Simulation summary

With HSE06+D3(BJ), we obtain for C12H12S4 (P2_1/c) (pressure: 3 GPa) a me* of 6.62 m₀.
Calculations on GeSeO (P3_1) with TASK yield a me* of 0.49 m₀.
With OFR2, we obtain for AuAgCu2In2 (P3m1) a DOS near EF (about ±0.2 eV) of 0.240 states/eV per atom.
With HSE06, we obtain for Ca2Ta2O7 (Fd-3m) (+1.6% uniaxial strain along [111]) a me* of 0.70 m₀.
Calculations on SnSi2 (P6422) with WC yield a calculated bandgap energy of 0.00 eV.
With optB88-vdW, we obtain for 1T-TaS2 a DOS near EF (about ±0.2 eV) of 0.553 states/eV per atom, an avg. Fermi velocity vF of 4.871 10⁵ m/s, a G_Hill of 33.64 GPa, a Hill Young's modulus EH of 82.51 GPa, an elastic stiffness c11 of 164.3 GPa and an elastic stiffness c12 of 35.71 GPa.
Calculations on Ni2Cu (P-3m1) (ε_biax = +1.5% in the (0001) plane, all other strains zero) with PBEsol yield a mean distance to the closest neighbouring atom of 2.465 Å, a minimum first-shell distance around Ni of 2.447 Å and a longest Ni–X distance (X = first-shell neighbor) of 2.507 Å.
With rVV10, we obtain for C3H3IO2 (Cmce) (pressure: 1 GPa) a harmonic average of the effective mass of holes over crystal directions of 2.465 m₀.
Calculations on MnHg3Se4 (P-43m) (spins antiparallel between neighbouring (111) planes) with PBEsol yield a maximum spin magnetic moment on a single atom of 4.123 Bohr magnetons and a total energy relative to the ferromagnetically initialized calculation of -10.82 meV per Mn atom.
With OFR2, we obtain for Ga2STe2 (Imm2) a V/N of 28.1 Å³ per atom.
With GAM, we obtain for KIrS2 (P-3m1) an enthalpy of formation of -0.47 eV/atom.
With r2SCAN, we obtain for KRbSe2O8F2 (P1) (ε_biax = -2% in the (010) plane) a lattice parameter a of 5.410 Å, a lattice parameter b of 5.979 Å, a c-axis lattice parameter of 7.464 Å, a density ρ of 3.326 g/cm^3, a mean distance to the closest neighbouring atom of 1.735 Å and a minimum first-shell distance around Rb of 2.774 Å.